Calculated properties

A substitutional Fe impurity at the Pd site (Fe_Pd) in Pd2CuAl (space group I4/mmm, tetragonal) (25% Fe-doped) was studied in PBEsol, where its lattice constant a equals 3.951 Å, its lattice constant c equals 6.699 Å, its mean distance from the doped site to its 12 nearest neighbours equals 2.646 Å and its change in volume per atom equals -2.441 %. Within HSE06, InGaSeS (space group Ima2, orthorhombic) (remark: doubtful: it includes the strain energy of another functional's geometry) is found to have an energy of mixing from InGaSe2 and InGaS2 in the I4/mcm structure of 2.144 meV/atom.